Calculated properties

gaseous P(NH2)⁺, doublet, cation of: amidophosphorus by ωB97X-D3(BJ) => charge on the P atom from Hirshfeld population analysis (HPA) 0.67 e, stockholder (Hirshfeld) charge on the amido ligand 0.34 e, integrated spin density on the P atom (Hirshfeld partitioning) 0.92, Hirshfeld spin population of the amido group 0.08
AlAs in F-43m, intrinsic stacking fault on (111), with 10×10²⁰ free electrons per cm³ by r2SCAN meta-GGA => excess volume per unit fault area, ΔV/A 0.018 Å
H-Si(111) surface with each top Si atom singly terminated, etch step (*Si)3SiBr + HBr(g) → (*Si)2SiBr2 + *SiH (HBr breaking the Si-Si back bond), 1.15 nm² cell by transition-state theory on r2SCAN+rVV10 (remark: this method missed its lab check on barriers; a higher saddle may lie on the way; a lower path may exist; other bonds change too) => decadic logarithm of the barrier-crossing frequency per vacant site in s⁻¹ from the gas at 1 Torr and 25 °C -28.2, decadic logarithm of the barrier-crossing frequency per vacant site in s⁻¹ from the gas at 1 Torr and 250 °C -15.0, decadic logarithm of the barrier-crossing frequency per vacant site in s⁻¹ from the gas at 1 Torr and 600 °C -7.9, log10(k/s⁻¹) for barrier crossing from the adsorbed state at 25 °C -21.4, log10(k/s⁻¹) for barrier crossing from the adsorbed state at 250 °C -7.2
MoI4 adsorbed on Mo(321) by rev-vdW-DF2 (remark: some starts fell apart, so it may be short-lived) => minimum Mo(ads)-Mo(surf) bond distance 2.46 Å, minimum adsorbate–surface I–Mo distance 2.80 Å, longest Mo-I bond length in the adsorbate 2.92 Å
reaction MoF* + H* → Mo* + HF* on Si-terminated Mo3Si(110) by RPBE//rev-vdW-DF2 (remark: the saddle is only one stage's, and another may be higher; DFT didn't follow the whole path) => reaction barrier referenced to the separately adsorbed reactants 1.47 eV
pristine (110) facet of Ta, ordered monolayer of the phosphonic acid C8H19O3P (R-PO(OH)2 → RPO3H* + ½ H2, R = octyl), 5.21 molecules per nm², 2 per cell by BEEF-vdW on rev-vdW-DF2 geometries (remark: not checked against measurements) => per-molecule reaction energy ΔE_r (from the uncoated surface and gaseous reactant, ΔE_r < 0 favorable) -2.82 eV, WF of the uncoated surface 5.01 eV
the aqueous half-reaction [RuF(OH)2(H2O)3]⁺ + e⁻ ⇌ [RuF(OH)2(H2O)3] by ωB97M-V/SMD//B3LYP-D4 with no outer waters and a literature proton hydration energy (remark: this method missed its lab check; the method's mean absolute error on like measurements is 0.49 V) => standard redox potential (vs. SHE) 1.00 V
amorphous In-Ga-Zn oxide (In:Ga:Zn = 2:1:2), O atom (bonded to 1 In and 3 Zn at 2.00 to 2.09 Å), defect-free, quenched sample 3 by r2SCAN meta-GGA (remark: such values missed their lab check; a learned potential made the glass) => ¹⁷O quadrupolar coupling constant C_Q 1.47 MHz, asymmetry parameter of the nuclear quadrupole interaction 0.59
gas-phase dissociative ionization e⁻ + Sb(NMe2)3 → Sb(NMe2)2 + NMe2⁺ + 2 e⁻ by r2SCAN-D4//ωB97X-D3(BJ) (remark: not checked against measurements; a ground state's spin is unsure; the ion is taken intact, though it has a lower isomer) => thermochemical reaction threshold ΔE(0 K) 10.68 eV
a 2-atom Rh cluster on bare tetragonal W2N(001), of the β-Mo2N type, lowest form found, including any reaction with the surface by DFT (PBEsol) (remark: the same calculation in r2SCAN+rVV10 missed its lab check; it reacts with the surface, and a lower structure may well be missing; the surface is metastable, as it has a lower form) => energy gain per atom on clustering of isolated adatoms (positive if clustering is favorable) 0.07 eV, excess energy per atom relative to the bulk metal -0.18 eV, average binding energy per atom of the supported cluster, free-atom reference (positive = bound) 6.86 eV
SiHCl2 adsorbed on C49 TiSi2(021) with Si termination (a < c < b setting) by r2SCAN+rVV10//rev-vdW-DF2 (remark: the same calculation in rev-vdW-DF2 missed its lab check) => ΔE_f (vs. HCl(g), SiH4(g), H2(g)) -2.65 eV
amorphous-phase InGaZnO4, O atom (bonded to 1 In and 2 Zn; 3.26 Å from the defect) at an O vacancy (charge 0; the missing O was bonded to 1 In and 3 Zn; nearest metals Zn at 1.6 Å, Zn at 1.8 Å, In at 1.9 Å, Zn at 2.5 Å and Ga at 3.3 Å) by HSE06 on r2SCAN geometries (remark: such values missed their lab check; a learned potential made the glass) => ¹⁷O quadrupolar coupling constant C_Q 5.50 MHz
α-cristobalite SiO2(101) surface with 4.9 single silanol groups per nm², band of the Si-H stretch of SiH2 bonded to two O (2 modes per cell) at the reacting site after the step O-SiH3* + H2O → O-SiH2(OH)* + H2 (earlier: SiH3(NiPr2) binds at O-H and loses NiPr2 as HNiPr2), 1.6 nm² cell by r2SCAN+rVV10 (remark: the product may have lower forms) => mean length of the bonds involved in the stretch 1.475 Å, Cartesian IFC between the bonded atoms in the bond direction 17.2 eV/Å²
wurtzite ZnO in P63mc, Cu on Zn's site, charge +1, spin 1, about C1 symmetry, nucleus: Cu with 4 O at 1.88 to 1.91 Å, part of the defect and with the most spin by HSE06 hybrid DFT (remark: transition-metal guests' couplings missed their lab check; the orbital term is left out, and may be large) => b(⁶³Cu) in A∥ = a + 2b -41.2 MHz
cleavage of hydrogen from surface-bound CH2N, with HCN and H both staying adsorbed, on Al3Ta(110) terminated by aluminum by harmonic transition-state theory on optB88-vdW//rev-vdW-DF2 (remark: the same calculation in rev-vdW-DF2 missed its lab check on barriers; a lower minimum than the products' lies just after the saddle) => log10 of the reverse rate coefficient in s⁻¹ per surface site at 300 °C, for unit coverages of the reacting species 8.0
pristine ruthenium (0001) substrate, F atom (in C2H6FSi; bonded to Si, and to Ru of the surface) of reacted SiMe3F (split into C2H6FSi (on Ru) and CH3 (on Ru)), coverage 0.99 per nm² by r2SCAN+rVV10 (remark: other products may be lower) => bond length d(F-Si) 1.68 Å, F–Ru bond length to the surface 2.27 Å, vertical offset Δz from the highest non-H atom of the pre-adsorption surface 2.3 Å
bare α-Al2O3(0001), C atom (bonded to 2 O, and to O of the surface) of intact adsorbed CO2, coverage 0.73 per nm² by r2SCAN on r2SCAN+rVV10 geometries => atoms-in-molecules (AIM) charge on C in the ground state 2.28 e
cubic BAs in F-43m, no. 216, P(B) center, charge +1, 1 unpaired electron, no free-carrier scattering by HSE06 (partly with r2SCAN force constants) + T-matrix and Boltzmann transport (remark: the same calculation in r2SCAN missed its lab check on dopants that give free carriers; leaves out scattering by the defect's spin or reorientation; rough, as it's largely extrapolated to long waves; rough, as its electronic state depends on the k-points) => κ_lat(300 K) at a defect concentration of 1×10²¹ cm⁻³ 28.5 W/(m K)
monoclinic HfO2 in P21/c, Li on Hf's site, charge -3 by HSE06 hybrid DFT => d_NN(Li–O) 1.92 Å, 2nd shortest Li-O interatomic distance around Li 2.00 Å, Li–O distance (3rd nearest O atom) 2.13 Å, 4th shortest Li–O interatomic distance 2.33 Å, 5th shortest Li–O interatomic distance 2.44 Å, 6th shortest Li–O interatomic distance 2.51 Å
gas-phase reaction Al(C2H5)F2 → AlHF2 + C2H4 by transition-state theory on ωB97M-V//PBE0-D3(BJ) with Lindemann falloff (remark: this method missed its lab check on main-group rates) => base-10 logarithm of the reaction rate constant in s⁻¹ at 300 °C in N2 at 100 Pa -3.0
V_O + N near the interface of a-HfO2 on a-InGaZn4O7, 0.9 Å into the amorphous InGaZn4O7 from interface 2 by r2SCAN meta-GGA (remark: one site in one model; a nearby site is lower; a lower state of another sort isn't counted; a lower structure may be missing; includes a wider rearrangement of the stack; not checked against measurements) => N binding energy at fixed charge state q = +2 (free-atom reference, positive = bound) 5.08 eV, E_b(N) at E_F = E_V of a-InGaZn4O7 (vs. free N atom, E_b > 0 means bound) 7.51 eV
the gas-phase protolysis Ir(acac)(CO)2 + HCl → IrCl(CO)2 + Hacac, Hacac: acetylacetone (enol), acac: acetylacetonate by ωB97X-D3(BJ) => length of the reacting Ir–O bond in the first reactant 2.04 Å, Ir-O Mayer BO (reacting bond, reactant 1) 0.94, Hirshfeld atomic charge on iridium in reactant 1 0.09 e, H–Cl interatomic distance for the bond undergoing reaction in the second reactant 1.28 Å, Mayer bond order of the second reactant's reacting hydrogen–chlorine bond 0.99
non-crystalline In-Ga oxide of metal composition In:Ga = 1:2, Ga atom (bonded to 4 O at 1.82 to 1.89 Å), defect-free, quenched sample 1 by LAK on r2SCAN geometries (remark: such values missed their lab check; a learned potential made the glass; the sign means little, as η is near 1) => gallium-71 quadrupolar coupling C_Q -17.2 MHz
cubic Cu in Fm-3m, no. 225, S adatom on the (111) surface, unreconstructed, with the A step (close-packed, with a square microfacet), on the vicinal (557) surface with terraces 12.4 Å wide, one S per 7.6 Å of step, with S in the terrace's middle, in an hcp hollow, bonded to 3 Cu of the terrace by RPBE on rescaled PBEsol geometries (remark: not checked against measurements) => ΔE vs. lowest-energy terrace site 0.10 eV